{"compound": "ordered Al0.375Ga0.625Te0.25Se0.25S0.5", "system": "atomically thin sheet", "method": "PBEsol", "remark": "doubtful: it includes the strain energy of another functional's geometry", "mixing enthalpy ΔH_mix with respect to Al4TeSeS2 and Ga4TeSeS2 in the same 2D structure [meV/atom]": 0.336}